DFT results

ruthenium (Ru) (No. 194), I adatom on the (0001) surface, A step (close-packed, square microfacet) of the unreconstructed stepped (01-19) surface, 10.5 Å mean terrace width, A/B steps alternating, 1 I every 8.1 Å along the step; DFT-PBEsol (remark: the same calculation in r2SCAN+rVV10 missed its lab check); binding energy to the step (from its best terrace site to its best step site, positive if it gathers at steps) 0.20 eV; change in the step energy per length (on moving the I from the terrace to the step) -25 meV/Å; log10 of the ratio of its best step site's occupancy to its best terrace site's (dilute Boltzmann estimate at 25 °C) 3.4; log10 of the ratio of its best step site's occupancy to its best terrace site's (dilute Boltzmann estimate at 200 °C) 2.1; log10 of the ratio of its best step site's occupancy to its best terrace site's (dilute Boltzmann estimate at 400 °C) 1.5
Pt (Fm-3m), solute Co on the (111) surface, unreconstructed, with the B step (close-packed, with a triangular microfacet), on the vicinal (332) surface with terraces 12.8 Å wide, one Co per 8.3 Å of step; DFT-PBEsol (remark: the same calculation in r2SCAN+rVV10 missed its lab check; the binding is too near zero to tell its sign); binding energy to the step (from its best terrace site to its best step site, positive if it gathers at steps) 0.05 eV; change in the step energy per length (on moving the Co from the terrace to the step) -6 meV/Å; log10 of the ratio of its best step site's occupancy to its best terrace site's (dilute Boltzmann estimate at 25 °C) 0.9; log10 of the ratio of its best step site's occupancy to its best terrace site's (dilute Boltzmann estimate at 200 °C) 0.6; log10 of the ratio of its best step site's occupancy to its best terrace site's (dilute Boltzmann estimate at 400 °C) 0.4
cobalt (Co) (No. 225), H adatom on the (111) surface, close-packed B step (triangular riser) of the non-reconstructed (332) vicinal face, 11.3 Å terrace width, H line density 1 per 7.3 Å of step; r2SCAN+rVV10 on rescaled PBEsol geometries (remark: this method missed its lab check; the binding is too near zero to tell its sign); binding energy to the step (from its best terrace site to its best step site, positive if it gathers at steps) 0.02 eV; change in the step energy per length (on moving the H from the terrace to the step) -3 meV/Å; log10 of the ratio of its best step site's occupancy to its best terrace site's (dilute Boltzmann estimate at 25 °C) 0.3; log10 of the ratio of its best step site's occupancy to its best terrace site's (dilute Boltzmann estimate at 200 °C) 0.2; log10 of the ratio of its best step site's occupancy to its best terrace site's (dilute Boltzmann estimate at 400 °C) 0.1
molybdenum (Mo) (No. 229), solute element Mg at the (110)-oriented free surface, Mg line density of one atom per 8.1 Å of ledge, unreconstructed vicinal (5 4 -1) face with ledges along [1-11] and terraces 11.5 Å across; RPBE on rescaled PBEsol geometries (remark: the same calculation in r2SCAN+rVV10 missed its lab check); binding energy to the step (from its best terrace site to its best step site, positive if it gathers at steps) 0.36 eV; change in the step energy per length (on moving the Mg from the terrace to the step) -43 meV/Å; log10 of the ratio of its best step site's occupancy to its best terrace site's (dilute Boltzmann estimate at 25 °C) 6.1; log10 of the ratio of its best step site's occupancy to its best terrace site's (dilute Boltzmann estimate at 200 °C) 3.8; log10 of the ratio of its best step site's occupancy to its best terrace site's (dilute Boltzmann estimate at 400 °C) 2.7